Simulation summary

the gas-phase ligand exchange TaH2F3 + SiH4 → TaH3F2 + SiH3F by PW6B95-D3(BJ)//ωB97X-D3(BJ) (remark: not checked against measurements) => ΔH_rxn at 298 K 47.3 kJ/mol
hexagonal gallium nitride, defect pair of F at an interstitial site and substitutional P on the N site (Fᵢ–P(N)), total spin moment of 0 μB in the +1 charge state and 1 μB in the 0 charge state by DD-r²SCAN (remark: one charge is never the lowest (negative U); such values missed their lab check) => E_rel (q = +1, from the q = 0 geometry) 1.65 eV, E_rel (q = 0, from the q = +1 geometry) 2.16 eV
sphalerite zinc telluride, substitutional As on the Zn site (As(Zn)), charge state +1, free-carrier scattering neglected, defect concentration 1 × 10²⁰ cm⁻³, T = 300 K, RTA by r²SCAN + T-matrix and Boltzmann transport (remark: this method missed its lab check on dopants that give free carriers; the defect's scattering is probably a little low) => frequency below which phonons carry 50% of the heat 1.2 THz, phonon mean free path at 50% cumulative thermal conductivity 85 nm
NF₃ on wurtzite ZnO(0001) hydroxylated with 5.6 bridging OH per square nanometre, adsorbed as the whole molecule, 0.92 per square nanometre by HSE06-D3//r²SCAN+rVV10 (remark: not checked against measurements; the slab has an unscreened polarization field; at best metastable, as a reacted form is lower in r2SCAN+rVV10) => electronic adsorption energy ΔE_ads, exothermic negative -0.18 eV
titanium monosilicide [Pnma], substitutional Ag on the Si site (Ag(Si)), chemical potentials bounded by the elemental phases or spontaneous vacancy formation, competing compounds not considered by PBEsol on r²SCAN geometries (remark: not checked against measurements) => Ag impurity formation energy in the Ti-rich limit, referenced to bulk Ag 0.83 eV, Ag impurity formation energy in the Si-rich limit, referenced to bulk Ag 2.54 eV
amorphous In-Ga oxide (In:Ga = 1:2), Ga atom (neighbours O at 1.80, 1.82, 1.90 and 1.99 Å; nearest metal Ga at 2.97 Å; 2.1 Å from the defect) at an O vacancy (charge +2; the missing O was bonded to 1 In and 2 Ga; nearest metals Ga at 2.1 Å, Ga at 2.2 Å, In at 2.9 Å, In at 3.3 Å and Ga at 3.4 Å) by DFT-r2SCAN (remark: not checked against measurements; a learned potential made the glass; without the cell's charged background, about 0.2 eV higher per unit of positive charge; with the core hole its sign may differ) => initial-state ΔBE(Ga 1s) vs. the Ga mean in the defect-free film 0.36 eV, Ga 1s binding energy shift in the initial-state approximation, relative to the same atom without the defect 0.74 eV
an O vacancy with added N near the interface of amorphous HfO2 on amorphous SiO2 (model 2), 0.3 Å into the amorphous HfO2 from interface 1 by HISS (remark: one site in one model; a lower structure may be missing; not checked against measurements) => defect passivation energy, N₂ molecule reference, mid-gap Fermi level of amorphous HfO₂ (negative = energy released) 0.97 eV, ΔE of the reaction defect + NH₃ → passivated defect + 3/2 H₂ at E_F = midgap of amorphous HfO₂ (ΔE < 0 exothermic) 2.19 eV
HZO [Pc], defect pair of substitutional N on the O site and substitutional N on the O site (N(O)–N(O)), polar orthorhombic phase, Hf and Zr in alternate (001) planes, charge +1, spin 1/2, on the O site with 1 Hf and 2 Zr at a mean 2.11 Å and the O site with 1 Hf and 2 Zr at a mean 2.11 Å, about C1 symmetry, nucleus: Zr with 5 O at 2.05 to 2.22 Å and 2 N at 2.06 to 2.20 Å, 2.06 Å from the atom with the most spin by DD-PBE0 on HSE06 geometries (remark: the isotropic part lacks core polarization) => axial hyperfine parameter b of ⁹¹Zr (defined by A∥ = a + 2b) -1.77 MHz